| crystal | case | method | remark | result |
|---|---|---|---|---|
| O-doped Σ11 (332)[1-10] symmetric tilt grain boundary in fcc Cu | A = 1.20 nm² per solute | PBEsol | only its sign in r2SCAN was checked against measurements | Rice-Wang change in work of separation per solute atom, solute at its most stable site on either fracture surface (negative if embrittling) -1.24 eV |
| S at the coincidence interface of Cu(111) with N-terminated TiN(111) | one solute atom per 0.66 nm², matched at 4:3 surface cells, rotated by 30°, TiN strained by -2.4% and -2.4% | RPBE | the same calculation in r2SCAN missed its lab check; an idealized interface, with no sites tried inside the TiN | effect of solute on work of separation, per solute atom, Rice-Wang (positive = cohesion-enhancing, negative = embrittling), TiN-side fracture surface carrying the solute -0.16 eV |
| C at the Rh(111)/TiN(001) coincidence interface | 1 solute per 1.00 nm², 16:11 surface unit cell match, twist angle 4.3°, TiN strain 2.4% and -0.8% | r2SCAN | this method missed its lab check; an idealized interface, with no sites tried inside the TiN; the host has moments that may be an artifact | effect of solute on work of separation, per solute atom, Rice-Wang (positive = cohesion-enhancing, negative = embrittling), TiN-side fracture surface carrying the solute 1.85 eV; change in work of separation per unit area, solute on the TiN fracture surface 0.30 J m-2 |
| interstitial N at the coincidence interface of RuAl(110) with Ta-terminated WC-type TaN(0001) | one solute atom per 1.51 nm², matched at 6:10 surface cells, rotated by 24.7°, TaN strained by 1.6% and -0.5% | PBEsol | the same calculation in r2SCAN missed its lab check; an idealized interface, with no sites tried inside the TaN; the conductor would break within itself first | effect of solute on work of separation, per solute atom, Rice-Wang (positive = cohesion-enhancing, negative = embrittling), RuAl-side fracture surface carrying the solute 0.14 eV |
| cobalt segregated at the Cu(111)∥Ti(0001) coincidence interface | areal solute density 1/0.66 nm⁻², commensurate 4:3 surface cells, θ = 30°, ε(Ti) = -0.6%, -0.6% | PBEsol | the same calculation in r2SCAN missed its lab check; an idealized interface, with no sites tried inside the Ti; the conductor would break within itself first | Rice-Wang strengthening energy per solute atom (positive = strengthening, negative = embrittling), solute remaining on the Ti surface 0.03 eV |
| Al at the coincidence interface of Cu(111) with N-terminated WC-type TaN(0001) | one solute atom per 0.66 nm², matched at 4:3 surface cells, rotated by 30°, TaN strained by -0.6% and -0.6% | PBEsol | the same calculation in r2SCAN missed its lab check; an idealized interface, with no sites tried inside the TaN; the fracture surfaces are metastable | effect of solute on work of separation, per solute atom, Rice-Wang (positive = cohesion-enhancing, negative = embrittling), TaN-side fracture surface carrying the solute -0.35 eV |
| Al at the Σ5 (001) twist boundary in body-centred cubic Mo | A = 0.99 nm² per solute | RPBE | only its sign in r2SCAN was checked against measurements | Rice-Wang change in work of separation per solute atom, solute at its most stable site on either fracture surface (negative if embrittling) -0.81 eV |
| interstitial F at the coincidence interface of tetragonal WSi2(110) with Ta-terminated WC-type TaN(0001) | one solute atom per 0.71 nm², matched at 4:9 surface cells, rotated by 0.2°, TaN strained by 3.1% and 2.3% | PBEsol | the same calculation in r2SCAN missed its lab check; an idealized interface, with no sites tried inside the TaN; the conductor would break within itself first | effect of solute on work of separation, per solute atom, Rice-Wang (positive = cohesion-enhancing, negative = embrittling), WSi2-side fracture surface carrying the solute -2.66 eV |
| Σ5 (310)[001] symmetric tilt coincidence-site-lattice boundary in CsCl-type RhAl with Ta occupying the Rh site | A = 0.84 nm² per solute | r2SCAN | not checked against measurements | Rice-Wang change in work of separation per solute atom, solute at its most stable site on either fracture surface (negative if embrittling) 0.57 eV; segregation-induced change in ideal work of fracture per unit area, solute at its most stable site on either fracture surface 0.11 J m-2; fracture-surface segregation energy, lowest over the sites of both surfaces, relative to substitutional solute in bulk RhAl (negative = attractive) -1.42 eV |
| Sn substituting for Ru at the Σ3 (112)[1-10] symmetric tilt grain boundary in CsCl-type RuAl | one solute atom per 0.87 nm² | PBEsol | not checked against measurements | Rice-Wang change in work of separation per solute atom, solute at its most stable site on either fracture surface (negative if embrittling) -2.87 eV |
| B substitution for Si at the (110) TB in MnP-type NiSi | A = 0.68 nm² per solute | PBEsol | not checked against measurements; the fracture surfaces are metastable | Rice-Wang change in work of separation per solute atom, solute at its most stable site on either fracture surface (negative if embrittling) -0.28 eV |
| fluorine at the coincidence-lattice interface of molybdenum (110) with the titanium-terminated (111) face of TiN | 1 solute per 0.98 nm², 14:13 surface unit cell match, twist angle 0.8°, TiN strain 0.2% and -2.7% | RPBE | the same calculation in r2SCAN missed its lab check; an idealized interface, with no sites tried inside the TiN | Rice-Wang strengthening energy per solute atom (positive = strengthening, negative = embrittling), solute remaining on the Mo surface -2.53 eV |